Computed values

Task: estimate the r2SCAN+rVV10 result for a gain peak (mostly the O-H stretch of weakly hydrogen-bonded OH bonded to Si) in the infrared difference spectrum (after less before, reacting groups only, field normal to the surface, 20 cm-1 line width) of the step O-H* + SiPh(OMe)3 → O-SiPh(OMe)2* + MeOH on OH-terminated α-cristobalite SiO2(101) with 4.9 single Si-OH groups per nm² (1.6 nm² surface cell) (remark: such values missed their lab check in r2SCAN+rVV10; the product may have lower forms).
Answer: harmonic frequency 3739 cm-1

Q: What does PBEsol give for the band of the bend of GeH bonded to two Ge (one mode per cell) at the reacting site after the step GeH3* → GeH* + H2(g) (at two bonded surface atoms (Ge-GeH3 and Ge-H)) on otherwise H-passivated (110) surface of Si (1.3 nm² surface cell) (remark: the product may have lower forms)?
A: The harmonic frequency is 519 cm-1.